{"compound": "SiF3I* dissociation to SiF2I* and F* on NiSi(010) with mixed Ni/Si termination (indexed with b < a < c)", "method": "RPBE//rev-vdW-DF2", "remark": "the path may rise further; only an estimate, as no saddle converged", "saddle-point energy with respect to the gaseous reactant [eV]": 0.70}
{"compound": "Si–O bond cleavage in Si(OH)F2-OSi(OH)3 (SiO2 cluster model) by OH⁻ and N(CH3)4⁺ in aqueous solution", "system": "3 additional explicit water molecules, 1 M preassociated etchant, associative pathway", "method": "LC-ωPBE-D3(BJ)/SMD//B3LYP-D4", "remark": "this method missed its lab check; in ωB97M-V/SMD it lies below a neighboring minimum, so is no barrier from that side", "activation free energy from the separated reactants to the first transition state (Si–O bond formation) at 25 °C [kJ/mol]": -18.3}
{"compound": "ordered Hf0.5Zr0.5O2", "space_group": "No. 7", "system": "Ga at the Hf position complexed with Ta at the Hf position, polar orthorhombic phase, Hf and Zr in alternate (001) planes, charge -1, spin 1/2, about C1 symmetry, nucleus: Zr with 7 O at 2.03 to 2.29 Å, 3.44 Å from the atom with the most spin", "method": "DFT-HSE06", "remark": "hardly checked against measurements for such a metal; the isotropic part is numerically unsure by about 3 MHz; the isotropic part lacks core polarization", "isotropic component of the ⁹¹Zr hyperfine tensor [MHz]": -8.02}
{"compound": "β-Si3N4(0001) with 6.0 F and 6.0 NH per nm²", "system": "etch step (*N)2SiF2 + CH3F(g) → (*N)SiF3 + *N(CH3) (CH3F breaking the Si-N back bond; once the site has reacted with 1 HF; the site also has a dative bond to *NH2), 1.50 nm² cell", "method": "transition-state theory on rev-vdW-DF2//r²SCAN+rVV10", "remark": "r2SCAN+rVV10 missed its lab check on barriers", "log10 of the reaction rate per free site in s⁻¹ from the gas phase at 1 Torr and 25 °C": -33.3, "log10 of the reaction rate per free site in s⁻¹ from the gas phase at 1 Torr and 250 °C": -18.5, "log10 of the reaction rate per free site in s⁻¹ from the gas phase at 1 Torr and 600 °C": -10.4, "base-10 logarithm of the first-order rate constant in s⁻¹ for reaction of the adsorbed reactant at 25 °C": -27.6, "base-10 logarithm of the first-order rate constant in s⁻¹ for reaction of the adsorbed reactant at 250 °C": -11.5, "base-10 logarithm of the first-order rate constant in s⁻¹ for reaction of the adsorbed reactant at 600 °C": -2.8}
{"compound": "the reaction cyclo[C(CHC)CHCHCHCH]* → cyclo[C(CHC)CCHCHCH]* + H* on Al-terminated Ni2Al3(10-11)", "method": "rev-vdW-DF2", "remark": "this method missed its lab check", "Ea from the adsorbed reactant [eV]": 1.41}
{"compound": "cubic ordered Ga0.875Al0.125As", "space_group": "No. 216", "system": "Bi at the As position, ordered alloy, 16e, Ga×4 at 2.46 Å on average", "method": "DFT-r2SCAN", "QTAIM charge of the Bi atom with the defect in the 0 charge state [e]": -0.38}
{"compound": "a-SiO2 with 4.1 OH/nm²", "system": "etch step (*O)Si(OH)3 + H2O(g) + H2O(g) → *OH + H2O(g) + Si(OH)4(g) (H2O breaking the last Si-O back bond, with a second H2O as the proton's relay; once the site has reacted with 1 H2O), initial first coordination shell of one Si: four O neighbors at 1.61, 1.62, 1.63, 1.64 Å, in-plane cell area 1.45 nm²", "method": "transition-state theory on ωB97M-V//r²SCAN+rVV10 with a CCSD(T) cluster correction", "remark": "r2SCAN+rVV10 missed its lab check on barriers; a higher saddle may lie on the way; one patch of a glass that a learned potential made; one site of one small amorphous model; the products lie above the transition state; the surface is metastable, as it has a lower form", "log10 of the first-order rate constant in s⁻¹ for reaction of the adsorbed reactant at 25 °C": -19.7, "log10 of the first-order rate constant in s⁻¹ for reaction of the adsorbed reactant at 250 °C": -6.4, "log10 of the first-order rate constant in s⁻¹ for reaction of the adsorbed reactant at 600 °C": 0.6}
{"compound": "anatase TiO2 (I41/amd) with F at 0.781% of the O positions and a dopant density of 4.6 × 10²⁰ /cm³", "system": "periodic dopants in charge state q = 0, undoped lattice parameters from r2SCAN, w/o SOC", "method": "DFT-r2SCAN", "remark": "the same calculation in HSE06 missed its lab check", "theoretical band-gap change ΔEg for jellium electron doping of the pure host to the same carrier concentration [eV]": 0.021, "m*_opt (undoped host + jellium, same electron concentration) [m_e]": 0.773, "unscreened plasma frequency of the undoped host with the same number of electrons in a jellium background [eV]": 0.903}
{"compound": "corundum (Al2O3)", "system": "N at the O position complexed with Zr at the Al position, charge -1, spin 1/2, about C1 symmetry, nucleus: N with 3 Al at 1.83 to 1.92 Å and 1 Zr at 2.06 Å, part of the defect, 2.06 Å from the atom with the most spin", "method": "PBEsol on HSE06 geometries", "¹⁴N Fermi contact hyperfine constant [MHz]": -1.20, "dipolar hyperfine coupling T of ¹⁴N (A∥ = A_iso + 2T) [MHz]": 0.26, "¹⁴N quadrupole coupling constant e²qQ/h [MHz]": -1.32, "integrated spin magnetization in the atom's Voronoi volume [electrons]": -0.003}
{"compound": "cubic Pt", "space_group": "No. 225", "system": "step edge parallel to [010] between (100) terraces, average over 8-fold coordinated Pt atoms (neighbors within 3.32 Å) on the stepped (701) surface with 13.7 Å wide terraces and unreconstructed single-layer steps", "method": "DFT-PBEsol", "displacement u⊥ from the bulk lattice site (normal to the vicinal plane, positive outwards) [Å]": -0.09, "average relative bond-length change Δd/d_bulk [%]": -1.0, "centre of the occupied d band (εd − EF) [eV]": -2.63}
{"compound": "cubic ZrN", "space_group": "No. 225", "system": "Bi diffusing by the vacancy mechanism, substituting for N, as a complex with a vacant N site", "method": "DFT-r2SCAN", "QTAIM charge of Bi in the ground-state configuration [e]": -1.26, "m_Bi, lowest-energy state [μB]": 0, "ΔV_rel (ground state) [Å3]": 25.7, "minimum Bi-Zr distance in the ground state [Å]": 2.61, "minimum Bi-N distance in the ground state [Å]": 3.22}
{"compound": "rutile SnO2", "system": "Cd at the Sn position, charge -1, spin 1/2, about C2h symmetry, nucleus: Sn with 6 O at 2.04 to 2.07 Å, 2.04 Å from the atom with the most spin, mean of 2 alike", "method": "PBEsol on HSE06 geometries", "integrated spin magnetization in the atom's Voronoi volume [electrons]": 0.000}
{"compound": "fcc Ag(111) / bcc W(110) junction", "system": "bottom layer first, 14 lower to 15 upper surface cells, strain at most 1.6%, close-packed rows parallel", "method": "DFT-r2SCAN", "remark": "this method missed its lab check; an idealized interface", "Ag/W work of adhesion, Ag lower and W upper [J/m^2]": 2.66}
{"compound": "gaseous Cu(acac)(OOH)", "system": "acac: acetylacetonate", "method": "ωB97X-D3(BJ)", "μ_tot [D]": 4.04}
{"compound": "otherwise clean Si(001)-2×1", "system": "band of the Si-H stretch of SiH bonded to Ge and two Si (one mode per cell) at the reacting site after the step SiH2* → SiH* + H* (bridging neighbouring atoms of two dimers in one row (Ge and Ge)), 2.4 nm² cell", "method": "rev-vdW-DF2", "remark": "the product may have lower forms", "harm. freq. [cm-1]": 2081}
{"compound": "clean W(110) surface", "system": "N atom (in C12H30MoN4; bonded to 2 C and Mo) of reacted Mo(NtBu)2(NMe2)2 (split into C10H24MoN3 (on W) and C2H6N (on W)), adsorbate coverage of 0.67 per nm²", "method": "RPBE ΔSCF on r²SCAN+rVV10 geometries", "remark": "its lab check passed, but had no case like this; other products may be lower", "N 1s binding energy (referenced to the Fermi level, calibrated to one measured line) [eV]": 397.81}
{"compound": "PSG with a 1:8 P:Si atomic ratio (modeled as Si32P4O74)", "system": "reaction P=O + H2 → P(H)-OH of one molecule with one P=O bond, attack on P with 4 O ligands, at one double bond of length 1.45 Å selected for a low TS, its O attached to 1 P", "method": "r²SCAN+rVV10", "remark": "barely checked against measurements; the glass is a bond-switching model; other bonds change too; probably about 0.2 eV too low, to judge by coupled cluster on molecules; the highest of 2 saddles; a higher saddle may lie on the way", "transition-state energy relative to the gas-phase molecule and pristine glass [eV]": 1.67, "energy barrier relative to the most stable pre-reaction complex at the bond [eV]": 1.51}
{"compound": "Ru", "space_group": "Fm-3m", "system": "in uniaxial strain normal to (110), lateral lattice held", "method": "DFT-r2SCAN", "remark": "run without spin, though a magnetic state lies lower at the highest stress", "deformation energy ΔE at 1.2% strain in tension [meV atom⁻¹]": 3.5, "deformation energy ΔE at 3% strain in tension [meV atom⁻¹]": 21.6}
{"compound": "bare wurtzite ZnO(10-10)", "system": "O atom (in C5H7O2; bonded to C, and to Zn of the surface; one of 2 alike) of reacted acetylacetone (enol) (split into C5H7O2 (on Zn) and H (on O)), coverage 0.75 per nm²", "method": "r²SCAN on r²SCAN+rVV10 geometries", "remark": "other products may be lower", "net Bader charge of the oxygen atom in the ground state [e]": -1.23, "Bader charge of O with the core hole (hole charge included) [e]": -0.75, "adsorbate Bader electron gain in the core-hole state (overstates charge transfer)": 0.20}
{"compound": "bare Co(0001)", "system": "C atom (bonded to H, C and N; one of 2 alike) of intact adsorbed 1,3-dimethylimidazol-2-ylidene, coverage 1.19 per nm²", "method": "PBEsol ΔSCF on r²SCAN+rVV10 geometries", "remark": "its lab check passed, but had no case like this; the hole is probably overscreened in this small cell; a charge-transfer final state, so the main line may lie higher", "C 1s binding energy (referenced to the Fermi level, calibrated to one measured line) [eV]": 285.90}
{"compound": "Rh/Nb(110) (single adatom)", "method": "r²SCAN+rVV10", "nearest-neighbour distance to Nb at the saddle point for the most facile hop [Å]": 2.40, "height h at the TS of the most favorable hop, above the top atom of the clean surface [Å]": 1.82, "Bader charge at the saddle point for the most favorable hop [e]": -0.89, "unsigned Hirshfeld spin moment of the adatom in the transition state for the easiest hop [μB]": 0.00}
{"compound": "hexagonal La2O3", "system": "Co at the La position, total magnetic moment 3 μB for q = -1 and 2 μB for q = -2, metastable configuration at q = -2", "method": "DFT-r2SCAN", "remark": "it has rearranged away from the named sites; one vibration describes it poorly; such values missed their lab check", "electron–phonon coupling strength (Huang–Rhys factor) in charge state -1, from the geometry of charge state -2": 37, "effective phonon energy at charge -1, -1/-2 configuration coordinate [meV]": 35, "effective phonon energy at charge -2, -1/-2 configuration coordinate [meV]": 18}
{"compound": "Nb in place of one Mo atom 1.4 Å below the Mo(100) surface", "method": "rev-vdW-DF2", "Nb height above the topmost atoms of the clean surface [Å]": -1.41, "off-center displacement of Nb [Å]": 0.03, "distance between Nb and the closest Mo atom [Å]": 2.55, "Nb Bader charge [e]": 0.55, "max. host atom displacement [Å]": 0.09}
{"compound": "Ge(110):H (1 H per top Ge)", "system": "etch step (*Ge)(*GeH)2GeH + HCl(g) → (*GeH)2GeHCl + *GeH (HCl breaking the Ge-Ge back bond), periodic slab with a lateral area of 1.36 nm²", "method": "r²SCAN+rVV10", "remark": "its k-points omit Γ, so the gap may be too wide", "vacuum-aligned HOMO level of the starting slab [eV]": -4.97, "energy of the lowest unoccupied state of the initial slab, referenced to vacuum [eV]": -2.84}
{"compound": "heavily doped CdTe (F-43m) with 1.56% substitution of Cd by Li ([Li] = 2.3×10²⁰ cm⁻³)", "system": "periodically repeated neutral impurity, at the pure host's r2SCAN+rVV10 lattice constants, SOC not included", "method": "DFT-r2SCAN", "remark": "not checked against measurements", "Fermi-surface band velocity as a fraction of the undoped band's, corrected for folding by the dopant superlattice": 0.97, "Bloch spectral weight of the unfolded band at the Fermi level EF [%]": 98, "Li-derived fraction of the band at the Fermi level EF [%]": 0.2, "fraction of the band on the replaced host atom prior to doping, at the Fermi surface [%]": 0.3}
{"compound": "reaction Rh(cyclo[CH2CH2CHCHCH2CHCHCH])(Cp)* → Rh(Cp)* + cyclo[CH2CH2CHCHCH2CHCHCH]* on Rh(211)", "method": "harmonic transition-state theory on r²SCAN+rVV10//rev-vdW-DF2", "remark": "the same calculation in rev-vdW-DF2 missed its lab check on barriers; an adsorbate's ring lies on the surface, and has nearly left its metal; the slab's lower magnetic state isn't used", "log10 of the forward rate coefficient in s⁻¹ at 200 °C": 11.2, "log10 of the forward rate coefficient in s⁻¹ at 300 °C": 11.6, "log10 of the forward rate coefficient in s⁻¹ at 400 °C": 11.9, "log10 of the backward rate constant in site⁻¹ s⁻¹ at 300 °C and unit coverages": 4.5}
{"compound": "(111) surface of CaF2", "system": "reaction Ca(OCH3)* + F* → Ca vacancy + CaF(OCH3)(g) at a top Ca atom (originally bonded to 7 F), lateral cell area of 1.52 nm²", "method": "r²SCAN+rVV10", "remark": "not checked against measurements", "etch product desorption energy [eV]": 6.39}
{"compound": "monoclinic HfO2", "space_group": "No. 14", "system": "S at the O position complexed with a vacant O site, O sites: CN = 3 to Hf, d_avg = 2.08 Å, and CN = 3 to Hf, d_avg = 2.08 Å, M = 0 μB (q = +2), 1 μB (q = +1), metastable at q = +1", "method": "r²SCAN + one-dimensional multiphonon theory with HSE06 coupling", "remark": "it has rearranged away from the named sites; from an extrapolated curve; near or past the s-wave limit, so it only shows fast capture; depends on where the coupling is taken; such values missed their lab check badly, and real capture can be far faster", "direct multiphonon electron capture cross-section at 300 K, charge state +2 [cm²]": 1.6e-13}
{"compound": "intermediate of the gas-phase protolysis Pt(CH3)3Cp + HI → Pt(CH3)2CpI + CH4", "system": "multiplicity = 1, with the newly formed H-C bond, the pre-existing Pt-C bond and no other reacting bond", "method": "PW6B95-D3(BJ)//ωB97X-D3(BJ)", "remark": "not checked against measurements", "ΔH(298 K) relative to separated reactants [kJ/mol]": 81.2}
{"compound": "the reaction IrCl3* → IrCl2* + Cl* on Ir(111) precovered with 4.8 C2H5 per nm²", "system": "1.03 nm² cell", "method": "harmonic transition-state theory on optB88-vdW//rev-vdW-DF2", "remark": "the same calculation in rev-vdW-DF2 missed its lab check on clean surfaces' barriers; the layer rearranges into a higher form than its reference, and a lower one may exist; may be too fast, as any rise to the separated fragments isn't counted", "log10 of the forward rate coefficient in s⁻¹ at 200 °C": 9.4, "log10 of the forward rate coefficient in s⁻¹ at 300 °C": 10.0, "log10 of the forward rate coefficient in s⁻¹ at 400 °C": 10.4, "log10(reaction probability per collision from the gas) at 300 °C, site blocking by the layer ignored": 0.0}
{"compound": "interfacial diffusion of O along the N-terminated Ir(111)–TiN(111) coincidence boundary", "system": "16:13 lattice match, 13.9° rotation, strains of 0.8% and 0.8% in TiN", "method": "DFT-PBEsol", "remark": "the same calculation in r2SCAN missed its lab check; an idealized interface; metastable, as the host can rebuild around the defect; some host atoms leave their sites in the lowest form", "interstitial O Em ∥ [-101] [eV]": 1.93, "interstitial O Em ∥ [1-21] [eV]": 1.93}
{"compound": "wurtzite GaN", "space_group": "P63mc", "system": "Ca on Ga's site next to Cd on Ga's site, in its lowest form at each charge", "method": "DD-r²SCAN", "remark": "not checked against measurements", "V_rel (q = -1, EF = VBM) [Å3]": 19.4, "relaxation volume in charge state -1 with the Fermi level at the conduction band minimum [Å3]": 13.4, "linear strain dependence of the formation energy under in-plane biaxial tension on (001), defect charge -1, Fermi level pinned at the valence band edge [meV/%]": -429, "dE_f/dε for uniaxial stress ∥ [100] (ε > 0 in tension, q = -1, EF = E_VBM, min. over orientations) [meV/%]": -146, "max ∂E_form/∂ε for [100] uniaxial stress, tension positive, maximum taken over orientations, charge state q = -1, εF = VBM [meV/%]": -144}